Calculated properties

compound	symmetry	theory	remark	energy difference ΔE with respect to the C222 ordered configuration [meV per atom]
monoclinic ordered CdSe0.5Te0.5	No. 5	DFT-LDA	doubtful: it includes the strain energy of another functional's geometry	2.882